First-principles data

| Formula | Space group | Functional | Remark | Energy relative to the R-3c phase [meV atom⁻¹] |
|---|---|---|---|---|
| bismuth nickelate | Pm-3m, No. 221 | RPA@r2SCAN | - | 93.61 |
| yttrium orthoferrite | Imma, No. 74 | BEEF-vdW | doubtful: it includes the strain energy of another functional's geometry | -8.66 |
| cementite-type nickel carbide | - | SevenNet-l3i5 (machine-learned potential) | - | 42.15 |
| gamma-nitrogen | - | LAK | doubtful: it includes the strain energy of another functional's geometry | -0.85 |